- tungsten triselenide [Pm-3m]: rSCAN density of states within about 0.2 eV of the Fermi level 0.669 states/eV per atom, mean Fermi velocity 5.955 10⁵ m/s
- BaSc₂ZrS₄ [C2/m], +1.5% biaxial (001) strain at constant perpendicular cell length: PBE density of states within about 0.2 eV of the Fermi level 0.430 states/eV per atom, energy relative to the unstrained cell 5.513 meV/atom, mean in-plane stress, positive in tension 2.604 GPa
- VTaN₂ [P-3m1]: r2SCAN density of states within about 0.2 eV of the Fermi level 0.395 states/eV per atom, mean Fermi velocity 2.941 10⁵ m/s
- Fe₃NiB₂ [Fmm2], -1% strain applied along the [001] axis: LDA density of states within about 0.2 eV of the Fermi level 0.835 states/eV per atom, spin polarisation near the Fermi level -21.19 %, largest spin moment on one atom 1.935 μB
- PdNi₃Ge₂Si₂ [Pm], at 10 GPa: PBE density of states within about 0.2 eV of the Fermi level 0.267 states/eV per atom
- KYCo2O6 [P4/mmm]: AM05 density of states within about 0.2 eV of the Fermi level 0.714 states/eV per atom, spin polarisation near the Fermi level -49.53 %, largest spin moment on one atom 1.417 μB
- Li₂Sn₂C₃ [R3m]: PBEsol density of states within about 0.2 eV of the Fermi level 0.324 states/eV per atom
- YCuCoP₂ [I-4m2], uniaxial ε_[001] = -4.5%, ε⊥ = 0: PW91 density of states within about 0.2 eV of the Fermi level 0.337 states/eV per atom
- Pt₃SSe₅ [R3], (0001) in-plane biaxial strain of +3%: PBE (remark: doubtful) density of states within about 0.2 eV of the Fermi level 0.207 states/eV per atom
- Fe₂CoPt [Pmmm], fixed Fe₂CoNi cell: PBEsol density of states within about 0.2 eV of the Fermi level 1.462 states/eV per atom, mean Fermi velocity 2.385 10⁵ m/s, spin polarisation near the Fermi level 41.10 %, largest spin moment on one atom 1.978 μB
- TaSn2S3Se3 [P3m1], at 1.5 GPa: optB88-vdW density of states within about 0.2 eV of the Fermi level 0.275 states/eV per atom
- ordered Si₀.₅Ge₀.₃Sn₀.₂ [R3m]: PBEsol density of states within about 0.2 eV of the Fermi level 0.058 states/eV per atom
- dicopper selenide [Cmcm], fixed Cu₂S cell: PBE density of states within about 0.2 eV of the Fermi level 0.067 states/eV per atom
- AsSb₃ [Cm]: PBE (remark: doubtful) density of states within about 0.2 eV of the Fermi level 0.089 states/eV per atom
- Zn₆AlSn [R-3m]: PBE density of states within about 0.2 eV of the Fermi level 0.360 states/eV per atom
- Na4MgCd [I422]: MS2 density of states within about 0.2 eV of the Fermi level 0.454 states/eV per atom